Simulation summary

Formula  Space group  Method  Remark  Excess enthalpy over a mechanical mixture of R3̄c LaAlO₃ and R3̄c LaGaO₃ [meV per atom]
La2AlGaO6  R-3  MACE-MPA-0 (machine-learned potential)  doubtful: the cell and its end members may not have kept one structure  3.047